We ran r²SCAN on Rb2KNaPt2C4 (space group Cm) (remark: doubtful) and found that its average high-frequency dielectric constant is 7.496 and its long-wavelength index of refraction (isotropic average) is 2.738. When Mg4Au2In (space group R-3m) is calculated with PBEsol, the mean atomic volume is 20.0 Å³/atom. We ran PBEsol on SrBiPO6 (space group P312) and found that its minimum optical phonon frequency ω_min at the Γ point (imaginary modes negative) is 110.1 1/cm, its average high-frequency dielectric constant is 4.402, its long-wavelength index of refraction (isotropic average) is 2.098 and its linear birefringence (e-ray index minus o-ray index) is -0.463. When Zr2WMo3 (space group R-3m) is calculated with HSE06, the C33 is 330.0 GPa, the C44 is 70.23 GPa, the νH is 0.344, the vL (polycrystal) is 5.591 km/s, the polycrystalline transverse sound velocity is 2.729 km/s and the ΘD (elastic) is 347.4 K. We ran SOGGA11 on Fr2ScInI6 (space group Fm-3m) (on the lattice of Fr2YInI6) and found that its minimum optical phonon frequency ω_min at the Γ point (imaginary modes negative) is -59.08 1/cm, its average high-frequency dielectric constant is 2.909, its long-wavelength index of refraction (isotropic average) is 1.706 and its linear birefringence (e-ray index minus o-ray index) is 0.000. When Hg2GeTe4 (space group I-4) (+2.25% shear strain between [001] and [100]) is calculated with PBEsol (remark: without LO-TO splitting), the highest optical phonon frequency at Γ is 226 1/cm. We ran HSE06 on TiPd4 (space group I4/m) and found that its calculated band gap is 0.00 eV. When Fe2Co3Mn (space group P4mm) is calculated with r2SCAN+rVV10, the DOS within ~0.2 eV of EF is 0.632 states/eV per atom, the spin polarisation near the Fermi level is -53.74 % and the largest on-site spin moment is 3.563 μB. When SnSi9 (space group I-4) is calculated with PBEsol (remark: doubtful), the static dielectric constant is 14.4. We ran r²SCAN on K3Ag3P2 (space group R-3m) and found that its average high-frequency dielectric constant is 6.823 and its long-wavelength index of refraction (isotropic average) is 2.612. When ZrSc2Pt3Pd3In3 (space group Imm2) is calculated with PBEsol, the calculated band gap is 0.00 eV. When Hf5TiS6 (space group P-62m) is calculated with r²SCAN, the mean atomic volume is 16.8 Å³/atom. When Hf4Ta3WSi4 (space group I-42m) is calculated with r²SCAN, the mass per unit volume is 12.33 g/cc, the mean nearest-neighbour distance is 2.699 angstrom, the lattice constant a is 5.350 angstrom, the lattice parameter c is 14.62 angstrom, the average distance from Ta to its 8 nearest neighbors is 2.685 angstrom and the average distance from W to its 8 nearest neighbors is 2.677 angstrom. We ran HSE06 on CsTlCu2Br3Cl (space group P1) (+2.4% biaxial strain in the (001) plane) and found that its calculated band gap is 3.86 eV. When MgCdHgTe3 (space group Cm) is calculated with r²SCAN, the calculated smallest direct gap is 1.117 eV. We ran PBEsol+SOC on In3Ir2Ag (space group P4/mmm) (remark: doubtful: it includes the strain energy of another functional's geometry) and found that its ΔHf is 0.00 eV/atom. When Ta8In (space group I4/mmm) (on the lattice of Ta8Al) is calculated with PBEsol, the DOS within ~0.2 eV of EF is 0.942 states/eV per atom. When Mo3Mn (space group Cmmm) is calculated with r²SCAN, the minimum optical phonon frequency ω_min at the Γ point (imaginary modes negative) is 112.2 1/cm. We ran LDA on Ti2Cu3Ga (space group P4/mmm) (remark: doubtful) and found that its mean atomic volume is 13.2 Å³/atom. We ran PBEsol on NbZn2 (space group P6/mmm) and found that its ΔHf is -0.05 eV/atom. We ran SevenNet-0 (machine-learned potential) on AuIn3Sb2Te2 (space group P-4m2) and found that its VRH shear modulus G is 9.43 GPa, its Hill-averaged Young's modulus is 26.07 GPa, its C11 is 52.17 GPa, its C12 is 26.66 GPa, its C13 is 32.19 GPa and its C33 is 45.64 GPa. When BaNi2Cd (space group R-3m) is calculated with PBEsol, the ΔHf is -0.04 eV/atom. We ran r²SCAN on MgMnO3 (space group R-3) (remark: not the ground state) and found that its ΔHf is -2.46 eV/atom. We ran HSE06+D3(BJ) on TiZrSe4 (space group P-3m1) (remark: doubtful: the gap is so narrow that the bands may be crossed or inverted) and found that its calculated band gap is 0.08 eV. When Li2CdSnSeSTe2 (space group Cm) is calculated with PET-MAD-S 1.6 (machine-learned potential), the VRH shear modulus G is 14.05 GPa, the Hill-averaged Young's modulus is 36.63 GPa, the νH is 0.304, the vL (polycrystal) is 3.339 km/s, the polycrystalline transverse sound velocity is 1.772 km/s and the ΘD (elastic) is 193.3 K. When Hf4CoP (space group I422) is calculated with PET-OMat-S (machine-learned potential), the minimum optical phonon frequency ω_min at the Γ point (imaginary modes negative) is -26.43 1/cm. When Na3Li5S4 (space group Pm) is calculated with MACE-MPA-0+D3(BJ) (machine-learned potential), the VRH shear modulus G is 14.03 GPa, the Hill-averaged Young's modulus is 37.17 GPa, the maximum phonon frequency at Γ (simulation cell) is 470.2 1/cm, the νH is 0.325, the vL (polycrystal) is 5.341 km/s and the polycrystalline transverse sound velocity is 2.721 km/s. We ran HSE06+D3(BJ) on Mo2SeTe3 (space group Pm) and found that its K0 is 55 GPa. We ran PBEsol on PtGe2 (space group Fm-3m) (remark: without LO-TO splitting) and found that its highest optical phonon frequency at Γ is 173 1/cm. When CaAgGaAl2 (space group I4mm) is calculated with MS2, the ΔHf is -0.35 eV/atom. When AcLuTe3 (space group Cmcm) is calculated with r²SCAN, the mean atomic volume is 34.6 Å³/atom. We ran LDA on Hg3MgS4 (space group P-43m) (remark: doubtful: the gap is so narrow that the bands may be inverted) and found that its average electron effective mass is 0.03 m_0.